| formula | symmetry | system | theory | remark | ω_max(Γ) [cm-1] | observed |
|---|---|---|---|---|---|---|
| SrMgZn | P4/nmm, tetragonal | - | PET-OMat-S (machine-learned potential) | without LO-TO splitting | 215 | - |
| Sr2CdAsSb | Cmc2_1, orthorhombic | +1.5% biaxial strain parallel to (010) | r²SCAN | without LO-TO splitting | 161 | - |
| BaMgIn2 | Fm-3m | - | LDA | without LO-TO splitting | 140 | - |
| α-PbO2-type GeO2 | Pbcn | +1.5% shear strain between [010] and [100] | r2SCAN+D3(BJ)-ATM | without LO-TO splitting | 828 | unstrained GeO2 (rutile, P42/mnm): highest zone-centre phonon 870 cm⁻¹ (single crystal, B2g, Raman) |
| CaZnAl | P-62m, hexagonal | - | PBEsol | without LO-TO splitting | 261 | - |
| Nb3Te2 | I4/mmm, tetragonal | +2% biaxial strain parallel to (001) | HSE06+D3(BJ) | without LO-TO splitting | 291 | - |
| RuBr3 | C2/m, monoclinic | - | r2SCAN+rVV10 | without LO-TO splitting | 242 | - |
| Cd5SSe3Te | Imm2 | - | r²SCAN | without LO-TO splitting | 253 | - |
| PbGeSi8 | R3m | - | PET-MAD-S 1.6 (machine-learned potential) | without LO-TO splitting | 497 | - |
| Be4Te3Se | Amm2 | +1% biaxial strain in the (010) plane | PBEsol | without LO-TO splitting | 520 | - |
| CsNaHgTe2 | I-4m2, tetragonal | - | HSE06 | without LO-TO splitting | 199 | - |
| InAl2Sb3 | Pmn2_1, orthorhombic | - | r²SCAN | without LO-TO splitting | 327 | - |
| ScZn2SbO6 | R3, rhombohedral | +3.6% uniaxial deformation along [0001] | PBEsol | without LO-TO splitting | 682 | - |
| Au2AgZn | P4/mmm | - | PBEsol | without LO-TO splitting | 179 | - |
| D03 Fe3Al | - | - | MACE-MPA-0 (machine-learned potential) | without LO-TO splitting | 330 | - |
| CdLa3O | Pm-3m, cubic | +2% uniaxial deformation along [110] | HSE06 | without LO-TO splitting | 338 | - |